According to PBEsol, a neutral Mg vacancy (site 2 of 3) in Mg5Rh6Bi (C2/m) (36-atom cell, from the pure elements) has a defect formation enthalpy ΔH_f of 3.82 eV.

At the PBEsol level, neutral palladium on the copper site (site 3 of 4) in Sc₃PdCu₈ (P3m1, No. 156) (vs. pure elements, 36 atoms/cell) shows a defect formation enthalpy ΔH_f of -0.78 eV.

At the mBEEF level, a neutral copper-site vacancy in CaCuIn₄ (P2₁/m, No. 11) (vs. pure elements, 24 atoms/cell) (remark: doubtful: it includes the strain energy of another functional's geometry) shows a defect formation enthalpy ΔH_f of 0.32 eV.

According to vdW-DF2, a neutral oxygen-site vacancy (next to 2 Co) in Ba₂LaCo₂TaO₈ (P4/mmm, No. 123) (vs. pure elements, 28 atoms/cell) (remark: doubtful: it includes the strain energy of another functional's geometry) has a defect formation enthalpy ΔH_f of 4.30 eV.